DFT results

formula  space group  system  functional  result
ScSbSe2Te  R3m  -  PBE+D3(BJ)  lattice parameter along the a axis 3.983 Å; cell length c 28.62 Å; ρ 5.728 g/cm3; mean nearest-neighbour (NN) spacing 2.791 Å
ordered W0.25Mo0.75Te2  No. 6  +0.5% [010] uniaxial strain  PBE+D3(BJ)  lattice parameter along the a axis 6.306 Å; b lattice parameter 3.494 Å; cell length c 13.32 Å; ρ 8.463 g/cm3; mean nearest-neighbour (NN) spacing 2.734 Å; minimum first-shell distance around Mo 2.700 Å